Simulation summary

Ca and Si co-doped wurtzite GaN (8.33% and 8.33% of cation sites, respectively), film orientation (0001), -2% biaxial strain, Ga<sub>40</sub>Ca<sub>4</sub>Si<sub>4</sub>N<sub>48</sub> simulation cell, one quasi-random structure
functional: r²SCAN+rVV10
average AIM (Bader) charge of N: -1.76 e